[DFT (PBE)] WMoTe4 (C2/m), sheet, 2 layers: ionization energy = 4.73 eV
[DFT (PBE)] Ge₂SiC (P3m1, trigonal), (112̄0) slab, t_film = 8.7 Å: ionization energy = 4.59 eV